According to PBEsol on HSE06 geometries, the C–Zn complex (C_{O}–Zn_{Ga}) in beta-gallia (space group C2/m) (charge 0, spin 1/2, on the Ga site with 4 O at a mean 1.84 Å and the O site with 3 Ga at a mean 1.87 Å, about C1 symmetry, nucleus: C with 1 O at 1.46 Å, 2 Ga at 1.99 to 2.00 Å and 1 Zn at 2.15 Å, part of the defect and with the most spin) has an isotropic ¹³C hyperfine coupling constant of 62.8 MHz, a b(¹³C) (where A∥ = a + 2b) of 57.9 MHz and a Voronoi atomic spin population ρ of 0.579 electrons.
According to r²SCAN, diffusion of the pair of substitutional P and a vacancy on Si sites along the (103)[010] symmetric tilt grain boundary in C11b WSi2 (remark: not checked against measurements) has a diffusion barrier along [010] of 1.68 eV, a diffusion barrier along [3̄01] of 2.16 eV, a lowest activation energy for migration along the boundary minus that in the bulk of 0.71 eV and a migration barrier in the easiest direction minus the bulk's, plus the segregation energy of -0.54 eV.
At the RPBE at r2SCAN's lattice level, Cl on As's site in zinc-blende GaAs (space group F-43m) (charge 0, C2v symmetry) shows an average Cl–Ga bond length (2 bonds of the defect Cl, 64-site supercell, single k-point) of 2.431 Å.
According to LAK on r2SCAN geometries, an O atom (bonded to 1 In, 1 Ga and 1 Zn; 3.12 Å from the defect) at an O vacancy (charge +2; the missing O was bonded to 1 In, 1 Ga and 1 Zn; nearest metals Zn at 2.3 Å, In at 2.4 Å, Ga at 2.6 Å, In at 3.0 Å and In at 3.2 Å) in non-crystalline In–Ga–Zn oxide with [In]:[Ga]:[Zn] = 2:3:1 (remark: such values missed their lab check; a learned potential made the glass; includes a lasting rearrangement of the glass) has a ¹⁷O quadrupole coupling constant (C_Q) of 3.15 MHz.
According to ωB97M-V/SMD//B3LYP-D4, Ge–O bond cleavage in Ge(OH)F₂-OSiH₃ (a cluster model of SiGe oxide) by H₃PO₄ in aqueous solution (3 extra explicit H2O, [etchant] = 1 M, associative pathway) (remark: this method missed its lab check) has a ΔG(separated reactants → reactant complex) at 25 °C of 10.3 kJ mol⁻¹, a ΔG‡(TS1) vs. separated reactants (Ge–O formation + H transfer, 25 °C) of 15.5 kJ mol⁻¹, a ΔG for forming the first intermediate, an adduct, from the separate reactants at 25 °C of -8.9 kJ mol⁻¹, a G_rel(TS2) at 25 °C (Ge–O bond making, isolated reactants = 0) of 4.4 kJ mol⁻¹, a ΔG(separated reactants → adduct Int2) at 25 °C of -18.6 kJ mol⁻¹ and an Int3 adduct free energy vs. free reactants (25 °C) of -9.7 kJ mol⁻¹.
At the HISS level, a Si vacancy near the interface of SiO2 on Si(001) (model 3) (0.5 Å into the Si from interface 1, at a site bonded to 4 Si) (remark: one site in one model; one charge is only metastable; includes a wider rearrangement of the stack; its rebonding leaves an atom further out short of a bond; the same calculation in HSE06 missed its lab check) shows a thermodynamic transition level ε(0/-2) relative to the Si valence band maximum of 2.18 eV and a thermodynamic transition level ε(-1/-2) relative to the Si valence band maximum of 2.16 eV.
According to transition-state theory on r2SCAN+rVV10, a single W adatom at a B step (with a triangular microfacet) of Mg(0001) (remark: this method missed its lab check on barriers; the search for paths was incomplete; the adatom is metastable, as it's lower once it enters or rearranges the surface; a saddle lies slightly off the traced path; functionals disagree on its spin) has a hopping rate per path for step descent at 25 °C of 820 s⁻¹, a hopping rate per path for step descent at 100 °C of 58000 s⁻¹, a hopping rate per path for step descent at 250 °C of 7.4e+06 s⁻¹ and a hopping rate per path for step descent at 400 °C of 1.1e+08 s⁻¹.
At the LAK on r2SCAN geometries level, an O atom (bonded to 1 In and 3 Zn; 2.96 Å from the defect) at an O vacancy (charge 0; the missing O was bonded to 2 In and 2 Zn; nearest metals In at 1.8 Å, Zn at 1.8 Å, Zn at 2.5 Å, In at 2.7 Å and Zn at 3.1 Å) in amorphous oxide of In and Zn in the atomic ratio 1:2 (remark: such values missed their lab check; a learned potential made the glass) shows a ¹⁷O quadrupole coupling constant (C_Q) of -3.31 MHz.
At the PBEsol at r2SCAN's lattice level, the Mg–O complex (Mg_{Ga}–O_{P}) in gallium(III) phosphide (charge -2, Cs symmetry, local vibrational mode: the highest of 4) shows a harmonic vibrational frequency (64-site supercell, single k-point) of 521 cm^-1.
At the PBEsol on r2SCAN geometries level, B_Ni substitutional defect in amorphous Ni₅₀Ta₅₀ (sample mean, one value per site) (remark: the same calculation in r2SCAN missed its lab check; a learned potential made the glass; only 2 sites gave a value; sites were chosen for an easy hop of the host's atom) shows a relative activation energy for vacancy hopping vs Ni (barrier difference less binding) of -0.47 eV.
According to rev-vdW-DF2, an ordered monolayer of the alkyne C12H5F17 (R-C≡CH → RCC* + ½ H2, R = 1H,1H,2H,2H-perfluorodecyl) on pristine (110) facet of Ta (coverage 3.26 molecules nm⁻², 1 per surface cell) has a number of gauche defects in the chains of 0 per cell, an average number of bonds to the surface of 6 per molecule and an average length of the bonds between the molecule's carbon and surface tantalum of 2.23 Å.
According to ωB97M-V//ωB97X-D3(BJ), the gas-phase abstraction Ga(C2H5)3 + CF3 → Ga(C2H4)(C2H5)2 + CHF3 has an Eckart transmission coefficient for the highest-energy transition state at 100 °C of 3.3, an Eckart transmission coefficient for the highest-energy transition state at 200 °C of 2.1, an Eckart transmission coefficient for the highest-energy transition state at 300 °C of 1.7 and an Eckart transmission coefficient for the highest-energy transition state at 400 °C of 1.5.
At the HSE06 on r2SCAN geometries level, a Ga atom (with a share of the trapped electrons; neighbours O at 1.82, 1.86 and 1.91 Å; nearest metal Ga at 2.43 Å; 1.27 Å from the defect) at an O vacancy (charge 0; the missing O was bonded to 1 In and 2 Ga; nearest metals Ga at 1.3 Å, Ga at 1.8 Å, In at 2.4 Å, Ga at 3.3 Å and Ga at 3.6 Å) in amorphous In-Ga oxide (In:Ga = 1:5) (remark: such values missed their lab check; a learned potential made the glass) shows a gallium-71 quadrupolar coupling C_Q of -23.7 MHz and an asymmetry ηQ of the quadrupole coupling tensor of 0.24.
At the rev-vdW-DF2 level, the reaction Rh(CH2CHCHCH2)(Cp)* → Rh(CH2CHCHCH2)* + (Cp)* on Rh(211) precovered with 7.9 O per nm² (1.78 nm² cell) (remark: the layer rearranges into a higher form than its reference, and a lower one may exist; the saddle is mainly another motion than the bond's breaking) shows a transition-state Rh–C bond length for the bond being broken of 2.24 Å, a transition-state imaginary-mode wavenumber with immobile slab atoms, sign dropped of 44 cm^-1, a net QTAIM charge on the adsorbate in the transition state of 0.49 e and a ZPE difference between transition state and initial state of -0.04 eV.
At the rev-vdW-DF2 level, atomic N adlayer on Si/Ti-terminated Ti₅Si₃(0001) (1.44 nm² surface supercell) (remark: not checked against measurements; the program warned about an electronic state) shows an E_form per adsorbate (mean, 0.7 nm⁻², N₂(g) reference) of -4.34 eV.
According to r2SCAN+rVV10, a polar Pca2_1 Hf₀.₅Zr₀.₅O₂(001) slab between the (110) faces of two tungsten electrodes shorted together (8 cation planes thick, ordered alloy, bcc W strained to fit the film, single domain, polarization counted from cubic fluorite, with Si in place of all the outermost cations at its top interface, polarized toward the top interface) (remark: not checked against measurements) has an out-of-plane electric field in the film (negative when opposite to the polarization) of -0.8 MV/cm.
At the DD-PBE0 on HSE06 geometries level, the S–vacancy complex (S_{O}–V_{Zn}) in zinc(II) oxide (charge -1, spin 1/2, about Cs symmetry, nucleus: Zn with 4 O at 1.90 to 2.03 Å, 4.14 Å from the atom with the most spin, mean of 2 alike) (remark: this charge is never the stable one) shows a CQ(⁶⁷Zn) of -15.1 MHz and a Voronoi atomic spin population ρ of 0.001 electrons.
According to ωB97M-V//r2SCAN+rVV10, NbCl5 adsorbed on Si(111), with one H on each top Si atom (coverage 0.87 per nm², intact) (remark: not checked against measurements) has an adsorbate binding energy Eb (more negative = stronger binding) of -0.48 eV.
According to r2SCAN + T-matrix and Boltzmann transport, Mo replacing Al (Mo_{Al}) in aluminium nitride (1 × 10^20 defects per cm^3, each with charge -1 and 4 unpaired electrons, no scattering by free carriers, mean over crystal directions) (remark: this method missed its lab check on dopants that give free carriers; leaves out scattering by the defect's spin or reorientation; rough, as an atom is too loosely held to be harmonic) has a lattice thermal conductivity at room temperature with defect scattering from the mass difference only of 158 W/(m K).
According to r2SCAN ΔSCF on r2SCAN+rVV10 geometries, a C atom (in C2H5Zn; bonded to 2 H, C and Zn) of the adsorbed product of the step ZnEt2 → ZnEt* + Et* on clean TiN(100) (coverage = 0.86/nm2) (remark: its lab check passed, but had no case like this; the product may have lower forms) has a C 1s core-level binding energy (CLBE, Fermi-level reference, aligned to one measured peak) of 283.93 eV.
At the ωB97X-D3(BJ) level, a protonolysis intermediate (PtF₅I + HI → PtF₄I₂ + HF, gas phase) (triplet, whose only reacting bonds are the old Pt-F and the new H-F) shows a spin density summed over the first reactant's atoms of 0.41.
At the HSE06 on r2SCAN geometries level, an In atom (bonded to 5 O; 3.58 Å from the defect) at an O vacancy (charge +2; the missing O was bonded to 4 Zn; nearest metals Zn at 1.9 Å, Zn at 2.2 Å, Zn at 2.5 Å, Zn at 2.5 Å and Zn at 3.3 Å) in amorphous oxide of In and Zn in the atomic ratio 1:5 (remark: such values missed their lab check, which had only other elements; a learned potential made the glass) shows a C_Q(¹¹⁵In) of -177 MHz.
According to r²SCAN, the S–F complex (S_{N}–Fᵢ) in gallium(III) nitride (charge 0, Cs symmetry, local vibrational mode: the 4th highest of 7, in a phonon gap) has a fraction of the mode's kinetic energy localized on the defect's F atom of 0.68, a fractional contribution to the kinetic energy of the mode from one nitrogen atom located 2.34 Å from the defect fluorine of 0.04, a fractional contribution to the kinetic energy of the mode from one nitrogen atom located 2.35 Å from the defect fluorine of 0.04, a fractional contribution to the kinetic energy of the mode from one sulfur atom located 2.35 Å from the defect fluorine of 0.03, a fractional contribution to the kinetic energy of the mode from one nitrogen atom located 2.45 Å from the defect fluorine of 0.03 and a fractional contribution to the kinetic energy of the mode from one nitrogen atom located 2.44 Å from the defect fluorine of 0.03.
At the DD-RSH-CAM + a hydrogenic model with r2SCAN's band mass level, the K interstitial (Kᵢ) in orthorhombic tritantalum pentanitride (remark: a lower state may be missing; this method missed its lab check) shows a trap level Et − Ev (+1/0) of 2.31 eV and a trap depth Ec − Et (+1/0) of 0.00 eV.
At the r²SCAN level, a free-standing 1.27 nm thick (10-10) film of Ti (space group P63/mmc) (10 atomic layers, both faces Ti-terminated and cut 0.85 Å above the next layer, 300 K, current along [0001]) (remark: not checked against measurements; magnetic here, unlike the bulk, perhaps spuriously; functionals differ widely on its moments) shows a G_ball/W (ΔEF = -0.2 eV) of 8.57 G₀/nm, a G_ball/W (ΔEF = -0.1 eV) of 8.30 G₀/nm, a G_ball/W (ΔEF = +0.1 eV) of 10.0 G₀/nm and a G_ball/W (ΔEF = +0.2 eV) of 11.8 G₀/nm.
According to LC-ωPBE-D3(BJ)/SMD//B3LYP-D4 with no outer waters, the aqueous conversion of [TeF3(OH)2]⁻ (distorted square pyramidal, singlet) to [TeOF3]⁻ (seesaw, singlet) (water gained or lost referenced to the liquid) (remark: not checked against measurements) has a ΔG° at 25 °C of 1.0 kJ mol⁻¹.
According to HSE06 ΔSCF on r2SCAN+rVV10 geometries, an O atom (in Cl2MoO2; bonded to Mo, and to Sn of the surface) of reacted MoO2Cl2 (turned into Cl2FMoO2 (with F from the slab, on F and Sn)) on fluorinated (110) face of rutile-phase SnO₂ carrying 4.7 terminal and 4.7 bridging fluorine atoms per square nanometer (coverage = 0.78/nm2) (remark: not checked against measurements; other products may be lower) has a ΔBE(O 1s) vs. O bonded to Mo in MoO₂Cl₂(g) of -1.26 eV.
At the rev-vdW-DF2 level, a bilayer of H-MoSeTe (Se-Mo-Te from the bottom) sliding from AbA BaB to AbA CbC stacking (anion positions in capital letters, lowest atomic plane first) (remark: not checked against measurements) shows a lattice constant (fixed at the monolayer value) of 3.409 Å, a change in the electrostatic potential step (top vacuum minus bottom vacuum) of -55.3 mV and a magnitude of ΔP_2D/2 on switching (out-of-plane dipole per unit area) of 0.245 pC/m.
At the r2SCAN+rVV10 level, a loss peak (mostly the antisymmetric Si-O stretch of O bonded to two Si) in the infrared difference spectrum (after less before, reacting groups only, field normal to the surface, 20 cm-1 line width) of the step O-SiH3* + H2O → O-SiH2(OH)* + H2 (earlier: SiH3(NiPr2) binds at O-H and loses NiPr2 as HNiPr2) on (101) surface of α-cristobalite SiO₂ with 4.9 Q³ silanols/nm² (1.6 nm² supercell) (remark: not checked against measurements; the product may have lower forms) shows a per-cell reduction in infrared intensity IIR, from peak height as a single-line equivalent of 180 km/mol.
At the r2SCAN on r2SCAN+rVV10 geometries level, a Cl atom (bonded to W, and to Ir of the surface; Cl-W 2.55 Å, Cl-surface Ir 2.40 Å; one of 2 alike) of intact adsorbed WOCl4 on pristine iridium (111) substrate (coverage = 0.98/nm2) (remark: partly dissociated, with a bond stretched by over 18%; at best metastable, as a reacted form is lower) shows a ground-state q_Bader(Cl) of -0.44 e, a final-state partial charge on Cl from Bader analysis, including the charge of the core hole of 0.02 e, an increase in the adsorbate's Bader electron population with the core hole (an overestimate of the charge transfer) of 0.69 and a spread of initial-state Cl 2p3/2 binding-energy shifts over like sites (maximum minus minimum) of 0.44 eV.
At the LAK on r2SCAN geometries level, a Zn atom (bonded to 5 O; 3.99 Å from the defect) at interstitial H (charge +1; as a hydroxyl; nearest metals Ga at 2.5 Å, Ga at 2.6 Å, Ga at 2.6 Å, Ga at 3.1 Å and Ga at 3.2 Å) in non-crystalline In–Ga–Zn oxide with [In]:[Ga]:[Zn] = 1:4:1 (remark: such values missed their lab check; a learned potential made the glass) shows a C_Q(⁶⁷Zn) of 15.4 MHz.
According to GGA-PBEsol, the band of the O-H stretch of OH bonded to two Hf (one mode per cell) at the reacting site after the step O-H* + MoO2Cl2 → O-MoO2Cl* + HCl on a-HfO₂ (6.7 OH/nm²) (1.2 nm² supercell) (remark: not checked against measurements; one small patch, and a learned potential made the glass; the product may have lower forms; rough, from few k-points) has an infrared intensity per cell, sum of the two in-plane polarizations of 30 km/mol.